r2SCAN+rVV10 run on Ag2HgSnSe3S (Cm) finished: formation energy = -0.3 eV per atom